Simulation summary

With DFT-r2SCAN, we obtain for SnTiLu (space group P4/nmm, no. 129) a mass density of 8.244 g/cm3, an average nearest-neighbor distance of 2.951 Å, a unit-cell parameter a of 4.214 Å, a lattice parameter c of 7.749 Å and a Sn-site bond length averaged over the 9 nearest neighbours of 2.993 Å.
With DFT-PBEsol, we obtain for Mg2ScSb (space group P4/mmm, no. 123) a mass density of 4.197 g/cm3, an average nearest-neighbor distance of 3.054 Å, a unit-cell parameter a of 4.318 Å, a lattice parameter c of 4.568 Å and a Mg-site bond length averaged over the 12 nearest neighbours of 3.113 Å.
Calculations on MoTiSi (space group P4/nmm, no. 129) with DFT-r2SCAN yield a mass density of 6.168 g/cm3, an average nearest-neighbor distance of 2.565 Å, a unit-cell parameter a of 3.644 Å, a lattice parameter c of 6.972 Å and a Mo-site bond length averaged over the 8 nearest neighbours of 2.613 Å.
With DFT-PBEsol, we obtain for TiLa2MgO6 (space group R-3, no. 148) a mass density of 6.191 g/cm3, an average nearest-neighbor distance of 2.044 Å, a unit-cell parameter a of 5.569 Å, a lattice parameter c of 13.36 Å and a Mg-site bond length averaged over the 6 nearest neighbours of 2.046 Å.